Computed values

formula  symmetry  system  method  remark  result
SrLa2SnO6  R3, rhombohedral  -1% biaxial strain in the (0001) plane  DD-PBE0  -  theoretical smallest direct gap 6.103 eV
B5N3As2  Cm  -  MACE-MPA-0 (machine-learned potential)  doubtful: it relaxed to a cell whose proportions differ from the given one's by over 8%  formation energy -0.20 eV/atom
MoCoFe2  P4/mmm  -  MACE-MPA-0 (machine-learned potential)  -  formation energy 0.07 eV/atom
BaSrLaBiO6  Cm, monoclinic  -  vdW-DF-C09  -  hole mass (harmonic mean over directions) 1.756 m_e
La3Ru2Ga3  C2/m, monoclinic  -  DFT (PBEsol)  -  density of states within about 0.2 eV of the Fermi level 0.617 states/eV per atom; shear modulus (Hill average) 32.55 GPa; Young's modulus (Hill average) 84.95 GPa; Poisson's ratio (Hill average) 0.305; longitudinal speed of sound in a polycrystal 3.899 km/s; transverse speed of sound in a polycrystal 2.066 km/s
Hg2C  Fm-3m, cubic  -  LAK  -  formation energy 1.90 eV/atom
Ti4PdCu  P4/mmm, tetragonal  -  PBEsol+DMFT  -  largest lasting moment of a d shell in the paramagnet 0.086 μB; largest instantaneous moment of a d shell 1.673 μB; mass enhancement of the quasiparticles 1.145
Sn3Bi4  P-43m  at 2 GPa  MACE-MPA-0 (machine-learned potential)  -  volume 36.4 Å³/atom
AuBi  P63/mmc, hexagonal  -  hybrid DFT (HSE06)  -  theoretical band gap 0.00 eV
Cs2NaVClF5  I4mm, tetragonal  spins alternating (110) planes  DFT (PBEsol)  -  volume 18.8 Å³/atom
TaSe5  Cmcm  at 3 GPa  rVV10  -  volume 23.6 Å³/atom
YSc2Al2N5  C2/m  +1% biaxial strain in the (001) plane  PET-OMat-S (machine-learned potential)  -  volume 11.2 Å³/atom
BaCa3O4  Pm-3m, cubic  on the lattice of SrCa3O4  SevenNet-l3i5 (machine-learned potential)  -  shear modulus (Hill average) 62.07 GPa; Young's modulus (Hill average) 159.5 GPa; elastic constant C11 254.9 GPa; elastic constant C12 58.14 GPa; elastic constant C44 45.19 GPa; Poisson's ratio (Hill average) 0.285
Mg2C3  Pnnm, orthorhombic  -  mTASK  -  median energy of the optical transitions 6.040 eV
AlGaP2Te4Se4  P1, triclinic  +1% uniaxial strain along [100], other dimensions held  rev-vdW-DF2  -  theoretical smallest direct gap 0.773 eV
Pt2PdNi4  C2/m  no spin  WC  -  theoretical band gap 0.00 eV